DFT results

BaTi2O5 in C2/m, at p = 8 GPa | HSE06 hybrid DFT | calculated smallest direct gap: 3.857 eV
ordered Sn0.5Ge0.5Sc2Se4 in R3m | r2SCAN meta-GGA | volume: 26.7 Å³ per atom
BiNS2F6 in Cmmm, [100], [010] shear strain component = +2.25% | HSE06+D3 (remark: doubtful) | electron effective mass: 1.20 electron masses
BaCa2Ag2Ga2 in R-3m | SCAN+rVV10 | calculated band gap: 0.00 eV
Sc2Pt6B in Fm-3m | r2SCAN meta-GGA | volume: 15.2 Å³ per atom
ErFeC2 in Amm2 | DFT (PBEsol) | volume: 11.6 Å³ per atom
FeCoPd4Cu10 in C2/m | r2SCAN meta-GGA | formation energy: 0.05 eV per atom
TiP2O6F2 in P-3, at 1 GPa | rev-vdW-DF2 | calculated band gap: 3.14 eV
Li6PO5I in F-43m, +1% biaxial strain in the (001) plane | DFT (PBEsol) | calculated band gap: 5.17 eV
ordered NiZr0.625Ti0.375 in I4/mmm, [100], [001] shear strain component = +0.75% | PET-MAD-S 1.6 (machine-learned potential) | energy relative to the unstrained cell: 0.043 meV/atom | shear stress: 0.092 GPa
ordered HgSe0.125Te0.875 in Fmm2 | MACE-MPA-0 (machine-learned potential) | lowest optical phonon at the zone centre (negative if imaginary): 23.12 cm⁻¹
WTeO6 in P3 | MACE-MPA-0 (machine-learned potential) | volume: 12.7 Å³ per atom
V2CrS4Se2 in P3m1, +2.25% (0001) biaxial strain | rev-vdW-DF2 | volume: 18.6 Å³ per atom
MnRh2WO8 in Cmmm, -3.6% (100) biaxial strain | HSE06 hybrid DFT | largest spin moment on one atom: 2.960 μB
K2SnAs2 in Ibam, +1.6% uniaxial strain along [010], other dimensions held | CHGNet 0.3.0+D3(BJ) (machine-learned potential) | energy relative to the unstrained cell: 0.645 meV/atom | uniaxial stress, positive in tension: 0.376 GPa
Y2Mn3CoGa4 in P-4m2 | PET-OMat-S (machine-learned potential) (remark: not the ground state) | elastic constant C44: 47.40 GPa | Poisson's ratio (Hill average): 0.331